DFT results

Calculations on Mn2CaSb2 (space group P-3m1) with DFT (r2SCAN) (remark: not the ground state; doubtful: it relaxed to a cell whose proportions differ from the given one's by over 8%) yield a magnetization M of 1.97 Bohr magnetons per atom. Calculations on CuPd3Mg4 (space group R-3m) with PET-OMat-S (machine-learned potential) yield a frequency of the lowest Γ-point optical mode (negative values denote imaginary frequencies) of 76.53 cm^-1. Calculations on Ni7Pt (space group P-6m2) (ε_biax = +2.4% in the (0001) plane) with optB88-vdW yield a magnetization M of 0.58 Bohr magnetons per atom. Calculations on RhNiF6 (space group P312) with DFT (r2SCAN) yield a cell length a of 4.784 angstrom, a c-axis lattice parameter of 4.553 angstrom, a crystal density of 5.070 g/cc and a mean NN distance of 1.938 angstrom. Calculations on Al2In2B3N7 (space group Imm2) with vdW-DF-C09 (remark: doubtful: it includes the strain energy of another functional's geometry) yield a heat of formation of -0.82 eV atom⁻¹. Calculations on PtNiTi6 (space group Pm-3) with DFT (LDA) yield an atomic volume of 14.5 Å³ per atom. Calculations on InBiO3 (space group Pna2_1) (ε_biax = +2.25% in the (100) plane) with DFT-PBEsol yield a 50th-percentile optical transition energy of 5.621 eV, an E_strain of 4.511 meV atom⁻¹ and an average in-plane stress (tensile positive) of 2.465 GPa. Calculations on SnCo (space group Pm-3m) with DFT (r2SCAN) yield a near-Fermi-level density of states (DOS, window half-width ≈ 0.2 eV) of 0.297 states/eV per atom, an average Fermi velocity of 6.458 10⁵ m/s, a near-E_F spin polarization of 40.91 % and a largest atomic spin magnetic moment of 1.090 μ_B. With hybrid DFT (HSE06), we obtain for VNb3As4Te4 (space group C2) (external pressure of 2 GPa) a theoretical E_gap of 0.00 eV. Calculations on CdHgAgSiS4 (space group I-4) with AM05 yield a near-Fermi-level density of states (DOS, window half-width ≈ 0.2 eV) of 0.556 states/eV per atom. Calculations on Au7PdCu (space group P-31c) with EAM (force field) yield a compression modulus of 168 GPa. Calculations on CrAg2O2 (space group P-3m1) (↑↑↓) with DFT (r2SCAN) (remark: doubtful) yield an E − E(FM start) of 22.15 meV per Cr atom.